Task: estimate the r²SCAN result for monoclinic Ga3ZnSc6 in P21/m.
Answer: largest magnetic moment from the spin density integrated over an atomic sphere 0.37 μB